{"formula": "LiHg", "sg": "R-3m", "case": "neutral Li vacancy, 32-atom cell, Li-rich", "xc": "PBEsol", "formation energy [eV]": 0.93}